amorphous-phase InGaZnO₄, O atom (bonded to 1 In, 1 Ga and 2 Zn; 3.17 Å from the defect) at interstitial H (charge -1; as a hydroxyl; nearest metals Zn at 2.4 Å, In at 2.6 Å, In at 2.6 Å, Zn at 2.8 Å and In at 3.2 Å) by r2SCAN (remark: not checked against measurements; a learned potential made the glass; it may ionize in a larger cell; metals trap two of the electrons, and in HSE06 such forms are almost never as stable as charge +1; includes a lasting rearrangement of the glass; without the cell's charged background, about 0.2 eV higher per unit of positive charge; with the core hole its sign may differ) → initial-state ΔBE(O 1s) vs. the O mean in the defect-free film 0.17 eV, initial-state ΔBE(O 1s) vs. the same atom without the defect 0.00 eV
amorphous multicomponent oxide with In, Ga and Zn cations in a mole ratio of 1:3:6, O atom (bonded to 1 In and 3 Zn; 3.92 Å from the defect) at interstitial H (charge +1; as a hydroxyl; nearest metals Zn at 2.5 Å, Zn at 2.5 Å, In at 2.7 Å, Ga at 2.9 Å and Zn at 3.0 Å) by r2SCAN (remark: not checked against measurements; a learned potential made the glass; the structure isn't a minimum in HSE06; without the cell's charged background, about 0.2 eV higher per unit of positive charge; with the core hole its sign may differ) → initial-state ΔBE(O 1s) vs. the O mean in the defect-free film -0.56 eV, initial-state ΔBE(O 1s) vs. the same atom without the defect 0.11 eV
indium gallium oxide (amorphous, 1 In per 5 Ga), O atom (bonded to 3 Ga; 2.72 Å from the defect) at an O vacancy (charge +2; the missing O was bonded to 4 Ga; nearest metals Ga at 2.2 Å, Ga at 2.2 Å, Ga at 2.5 Å, Ga at 2.7 Å and Ga at 3.5 Å) by r2SCAN (remark: not checked against measurements; a learned potential made the glass; without the cell's charged background, about 0.2 eV higher per unit of positive charge; with the core hole its sign may differ) → initial-state ΔBE(O 1s) vs. the O mean in the defect-free film -0.21 eV, initial-state ΔBE(O 1s) vs. the same atom without the defect 0.19 eV
indium gallium oxide (amorphous, 3 In per 1 Ga), O atom (bonded to 3 In; 3.27 Å from the defect) at interstitial H (charge -1; as a hydroxyl; nearest metals In at 2.7 Å, In at 2.7 Å, In at 2.7 Å, Ga at 2.8 Å and In at 3.2 Å) by r2SCAN (remark: not checked against measurements; a learned potential made the glass; metals trap two of the electrons, and in HSE06 such forms are almost never as stable as charge +1; includes a lasting rearrangement of the glass; without the cell's charged background, about 0.2 eV higher per unit of positive charge; with the core hole its sign may differ) → initial-state ΔBE(O 1s) vs. the O mean in the defect-free film -0.03 eV, initial-state ΔBE(O 1s) vs. the same atom without the defect 0.26 eV
amorphous multicomponent oxide with In, Ga and Zn cations in a mole ratio of 2:1:1, O atom (bonded to 2 In and 1 Ga; 2.97 Å from the defect) at an O vacancy holding one H (charge -1; as H on metal; the missing O was bonded to 1 In, 1 Ga and 1 Zn; nearest metals In at 2.2 Å, In at 2.6 Å, Ga at 3.3 Å, Zn at 3.6 Å and Ga at 3.8 Å) by r2SCAN (remark: not checked against measurements; a learned potential made the glass; it may ionize in a larger cell; metals trap two of the electrons, and in HSE06 such forms are almost never as stable as charge +1; includes a lasting rearrangement of the glass; without the cell's charged background, about 0.2 eV higher per unit of positive charge; with the core hole its sign may differ) → initial-state ΔBE(O 1s) vs. the O mean in the defect-free film -0.10 eV, initial-state ΔBE(O 1s) vs. the same atom without the defect 0.12 eV
amorphous multicomponent oxide with In, Ga and Zn cations in a mole ratio of 2:2:1, O atom (bonded to 1 In, 1 Ga and 2 Zn; 2.63 Å from the defect) at interstitial H (charge -1; as H on metal; nearest metals In at 1.9 Å, In at 2.0 Å, In at 2.2 Å, Zn at 2.9 Å and Ga at 3.2 Å) by r2SCAN (remark: not checked against measurements; a learned potential made the glass; usually not the lowest form at this charge; without the cell's charged background, about 0.2 eV higher per unit of positive charge; with the core hole its sign may differ) → initial-state ΔBE(O 1s) vs. the O mean in the defect-free film 0.24 eV, initial-state ΔBE(O 1s) vs. the same atom without the defect -0.13 eV
amorphous multicomponent oxide with In, Ga and Zn cations in a mole ratio of 3:1:2, O atom (bonded to 2 In and 1 Zn; 2.79 Å from the defect) at an O vacancy holding one H (charge +1; as H on metal; the missing O was bonded to 1 In and 3 Zn; nearest metals Zn at 2.0 Å, In at 2.1 Å, Zn at 2.4 Å, Zn at 2.5 Å and Zn at 3.4 Å) by r2SCAN (remark: not checked against measurements; a learned potential made the glass; without the cell's charged background, about 0.2 eV higher per unit of positive charge; with the core hole its sign may differ) → initial-state ΔBE(O 1s) vs. the O mean in the defect-free film 0.15 eV, initial-state ΔBE(O 1s) vs. the same atom without the defect 0.11 eV
amorphous multicomponent oxide with In, Ga and Zn cations in a mole ratio of 1:1:4, O atom (bonded to 1 In and 3 Zn; 2.66 Å from the defect) at an O vacancy (charge 0; the missing O was bonded to 4 Zn; nearest metals Zn at 1.5 Å, Zn at 1.8 Å, Zn at 1.9 Å, Zn at 2.8 Å and Zn at 3.3 Å) by r2SCAN (remark: not checked against measurements; a learned potential made the glass; with the core hole its sign may differ) → initial-state ΔBE(O 1s) vs. the O mean in the defect-free film 0.20 eV, initial-state ΔBE(O 1s) vs. the same atom without the defect 0.50 eV
amorphous multicomponent oxide with In, Ga and Zn cations in a mole ratio of 3:1:1, O atom (bonded to 4 In; 2.91 Å from the defect) at an O vacancy (charge 0; the missing O was bonded to 3 In and 1 Ga; nearest metals Ga at 1.6 Å, In at 1.8 Å, In at 2.4 Å, In at 2.7 Å and In at 3.4 Å) by r2SCAN (remark: not checked against measurements; a learned potential made the glass; with the core hole its sign may differ) → initial-state ΔBE(O 1s) vs. the O mean in the defect-free film 0.42 eV, initial-state ΔBE(O 1s) vs. the same atom without the defect 0.03 eV
amorphous multicomponent oxide with In, Ga and Zn cations in a mole ratio of 4:2:3, O atom (bonded to 1 In and 2 Ga; 3.37 Å from the defect) at an O vacancy (charge 0; the missing O was bonded to 2 In and 2 Ga; nearest metals Ga at 1.5 Å, Ga at 1.9 Å, In at 2.4 Å, In at 2.5 Å and Zn at 3.5 Å) by r2SCAN (remark: not checked against measurements; a learned potential made the glass; it may ionize in a larger cell; with the core hole its sign may differ) → initial-state ΔBE(O 1s) vs. the O mean in the defect-free film 0.01 eV, initial-state ΔBE(O 1s) vs. the same atom without the defect -0.09 eV
amorphous multicomponent oxide with In, Ga and Zn cations in a mole ratio of 4:1:1, O atom (bonded to 2 In, 1 Ga and 1 Zn; 2.80 Å from the defect) at an O vacancy (charge +2; the missing O was bonded to 3 In and 1 Zn; nearest metals Zn at 2.1 Å, In at 2.4 Å, In at 2.7 Å, In at 2.8 Å and Ga at 3.2 Å) by r2SCAN (remark: not checked against measurements; a learned potential made the glass; includes a lasting rearrangement of the glass; without the cell's charged background, about 0.2 eV higher per unit of positive charge; with the core hole its sign may differ) → initial-state ΔBE(O 1s) vs. the O mean in the defect-free film 0.57 eV, initial-state ΔBE(O 1s) vs. the same atom without the defect 0.36 eV
gallium zinc oxide (amorphous, 2 Ga per 1 Zn), O atom (neighbours Ga at 1.86 Å (which has 5 O), Ga at 1.90 Å (5 O), Zn at 2.00 Å (5 O)), quenched sample no. 1, free of defects by r2SCAN (remark: not checked against measurements; a learned potential made the glass) → initial-state ΔBE(O 1s) vs. the O mean in the defect-free film -0.65 eV